DFT results

benzotriazole adsorbed on amorphous SiO2 with 2.1 OSiMe3 and 2.1 OH per nm², coverage 0.69 per nm², intact | HSE06-D3//r2SCAN+rVV10 (remark: not checked against measurements; distant slab atoms move, so it may depend on the cell's size; one small patch, and a learned potential made the glass; the surface is metastable, as it has a lower form) | adsorption energy E_ads (negative = exothermic): -0.92 eV
Sn(NMe2)4 adsorbed on bare monoclinic HfO2(-111), coverage 0.76 per nm², intact | r2SCAN+rVV10 (remark: not checked against measurements) | adsorption energy E_ads (negative = exothermic): -3.48 eV
AlCl3 adsorbed on hydroxylated α-Al2O3(0001), with 15.3 bridging OH per nm², coverage 0.73 per nm², intact | RPBE-D3//r2SCAN+rVV10 (remark: not checked against measurements; counts from the monomer, though the vapour can be largely dimers) | adsorption energy E_ads (negative = exothermic): -2.35 eV
CoCp2 adsorbed on Si(100)-(2×1), with one H on each dimer atom, coverage 0.85 per nm², intact | rev-vdW-DF2//r2SCAN+rVV10 (remark: not checked against measurements; the gap nearly closes, so it's sensitive to the cell and method) | adsorption energy E_ads (negative = exothermic): -0.55 eV
SiCl4 adsorbed on bare Mo(110), coverage 0.89 per nm², intact | RPA@PBEsol//r2SCAN+rVV10 (remark: not checked against measurements; at best metastable, as a reacted form is lower in r2SCAN+rVV10) | adsorption energy E_ads (negative = exothermic): -0.43 eV
SiH3(NMe2) adsorbed on β-Si3N4(0001) with 6.0 NH2 and 6.0 NH per nm², coverage 0.67 per nm², intact | r2SCAN+rVV10 (remark: not checked against measurements) | adsorption energy E_ads (negative = exothermic): -0.40 eV
InMe3 adsorbed on Ge(100)-(2×1), with one OH and one H on each dimer, and every OH on the same side of the row, coverage 0.78 per nm², intact | r2SCAN+rVV10 (remark: not checked against measurements; at best metastable, as a reacted form is lower in r2SCAN+rVV10) | adsorption energy E_ads (negative = exothermic): -1.08 eV
AlH3(NMe3) adsorbed on Ru(0001), with a full layer of H in fcc hollows, coverage 0.99 per nm², intact | vdW-DF2 (remark: not checked against measurements) | adsorption energy E_ads (negative = exothermic): -0.24 eV